Task: estimate the r2SCAN+rVV10 result for orthorhombic perovskite BaTiO3(010) with a Ca2SnO4(101) overlayer.
Answer: separation work 1.27 J m⁻², shortest film–substrate distance 1.86 Å and interface dipole potential -0.973 eV

Task: estimate the r2SCAN+rVV10 result for TaMoN(001) with a MoC(10-10) overlayer.
Answer: separation work 2.36 J m⁻², shortest film–substrate distance 2.14 Å and Φ(MoC) − Φ(TaMoN) 2.56 eV

Q: What does r2SCAN+rVV10 give for Ti3Ge(101) with a Pd4Se(100) overlayer?
A: The separation work is 4.73 J m⁻², the shortest film–substrate distance is 2.43 Å and the Φ(Pd4Se) − Φ(Ti3Ge) is 1.13 eV.

Task: estimate the r2SCAN+rVV10 result for Fd-3m La2Zr2O7(110) on Fm-3m GeTe(110).
Answer: separation work 0.489 J m⁻², shortest film–substrate distance 1.85 Å and interface dipole potential -1.34 eV

Q: What does r2SCAN+rVV10 give for Ag2BaGeS4(110) with an Ag(111) overlayer, lattice match 3 (remark: this method failed a lab check: work of separation)?
A: The separation work is 1.02 J m⁻².

Task: estimate the r2SCAN+rVV10 result for Ca2ZnN2(110) with a Sn(100) overlayer (remark: this method failed a lab check: work of separation).
Answer: separation work 0.921 J m⁻²

Task: estimate the r2SCAN+rVV10 result for SnS(100) with a W2C(010) overlayer (remark: this method failed a lab check: work of separation).
Answer: separation work 1.86 J m⁻²

Q: What does r2SCAN+rVV10 give for Er2O2Se(0001) with a NiSi2(111) overlayer (remark: this method failed a lab check: work of separation)?
A: The separation work is 1.72 J m⁻².

Q: What does r2SCAN+rVV10 give for Ru(10-11) with a Ga(111) overlayer, lattice match 2?
A: The separation work is 4.32 J m⁻², the shortest film–substrate distance is 2.57 Å and the Φ(Ga) − Φ(Ru) is -0.708 eV.

Q: What does r2SCAN+rVV10 give for CuInS2(110) with an YB6(110) overlayer (remark: this method failed a lab check: work of separation)?
A: The separation work is 1.78 J m⁻².

Task: estimate the r2SCAN+rVV10 result for NbSi2(0001) with a Lu(0001) overlayer.
Answer: separation work 3.50 J m⁻², shortest film–substrate distance 2.64 Å and Φ(Lu) − Φ(NbSi2) -0.513 eV

Task: estimate the r2SCAN+rVV10 result for Ti2C(100) with a Pt(100) overlayer.
Answer: separation work 4.81 J m⁻², shortest film–substrate distance 2.10 Å and Φ(Pt) − Φ(Ti2C) 1.99 eV

Task: estimate the r2SCAN+rVV10 result for TaIr3(111) with a HfTe2(0001) overlayer.
Answer: separation work 1.44 J m⁻², shortest film–substrate distance 2.67 Å and Φ(HfTe2) − Φ(TaIr3) -0.375 eV

Q: What does r2SCAN+rVV10 give for Rh2O3(001) with an Au(110) overlayer (remark: this method failed a lab check: work of separation)?
A: The separation work is 1.92 J m⁻².

Task: estimate the r2SCAN+rVV10 result for BiOCl(001) covered by Ag(001) (remark: this method failed a lab check: a work of adhesion's change between two substrates).
Answer: ideal work of separation (W_sep) 0.460 J m⁻², work of adhesion Wad (at most 2γ_metal) 0.461 J m⁻² and contact angle θ 130 °

Task: estimate the r2SCAN+rVV10 result for P63/mmc Er(10-11) on Pnma TiSi(001).
Answer: separation work 3.00 J m⁻², shortest film–substrate distance 2.78 Å and Φ(Er) − Φ(TiSi) -0.717 eV

Q: What does r2SCAN+rVV10 give for InSe(0001) [P63/mmc] with a Ta2N(0001) overlayer (remark: this method failed a lab check: work of separation)?
A: The separation work is 2.12 J m⁻².

Task: estimate the r2SCAN+rVV10 result for Nb(110) on Ca-ended CaZrO3(010) (orthorhombic perovskite structure) (remark: this method failed a lab check: a work of adhesion's change between two substrates).
Answer: ideal work of separation (W_sep) 1.49 J m⁻², work of adhesion Wad (at most 2γ_metal) 1.49 J m⁻² and contact angle θ 113 °

Task: estimate the r2SCAN+rVV10 result for TiSi(110) with a Na(110) overlayer.
Answer: separation work 1.07 J m⁻², shortest film–substrate distance 2.86 Å and Φ(Na) − Φ(TiSi) -1.17 eV

Task: estimate the r2SCAN+rVV10 result for Ba3V2O8(0001) with a BaZrO3(100) overlayer.
Answer: separation work 0.867 J m⁻², shortest film–substrate distance 2.18 Å and interface dipole potential 2.21 eV

Task: estimate the r2SCAN+rVV10 result for CuGaS2(110) with a TbNiSb(110) overlayer.
Answer: separation work 1.42 J m⁻², shortest film–substrate distance 2.26 Å and interface dipole potential -1.38 eV

Task: estimate the r2SCAN+rVV10 result for t-HfO2(101) with an AuSn(10-11) overlayer (remark: this method failed a lab check: work of separation).
Answer: separation work 0.634 J m⁻²

Task: estimate the r2SCAN+rVV10 result for InGaO3(11-20) with an InN(11-20) overlayer.
Answer: separation work 2.71 J m⁻², shortest film–substrate distance 1.93 Å and interface dipole potential 0.0888 eV

Task: estimate the r2SCAN+rVV10 result for Fm-3m TiC(100) on P63/mmc Ru(10-10), fit 2.
Answer: separation work 3.91 J m⁻², shortest film–substrate distance 2.12 Å and Φ(TiC) − Φ(Ru) -0.252 eV